{"compound": "KNaLiAg3P2", "space_group": "R3m", "system": "on the lattice of KNaLiAu3P2", "method": "HSE06", "remark": "doubtful", "reflectance at 589 nm [%]": 33.15, "extinction coefficient at 589 nm": 0.819}
{"compound": "stannite Cu2HgSnS4", "system": "at 8 gigapascals", "method": "PBEsol", "reflectance at 589 nm [%]": 29.28, "refractive index at 589 nm": 3.001, "extinction coefficient at 589 nm": 0.983, "refractive index at 193 nm": 2.203, "extinction coefficient at 193 nm": 1.905}